First-principles data

With r2SCAN+SOC, we obtain for orthorhombic FeNi₂Rh₃ intermetallic (space group Cmmm, #65) an orbital moments (spins along c, Fe) of 0.055 μB and an orbital moments (spins along a, Fe) of 0.064 μB.
With r2SCAN+SOC, we obtain for cubic VRh₂Zn intermetallic (space group Fm-3m, #225) an orbital moments (spins along c, V) of -0.004 μB, an orbital moments (spins along c, Rh) of -0.006 μB and an orbital moments (spins along a, V) of 0.004 μB.
With r2SCAN+SOC, we obtain for Ti2MoCo6Ni3 (space group R3m) an orbital moments (spins along c, Mo) of 0.003 μB, an orbital moments (spins along a, Mo) of 0.000 μB and an orbital moments (spins along a, Ni) of 0.009 μB.
With r2SCAN+SOC, we obtain for monoclinic cobalt zinc boride Co₂ZnB (space group C2/m, #12) an orbital moments (spins along b, B) of -0.001 μB and an orbital moments (spins along [0.53 0 1], B) of -0.002 μB.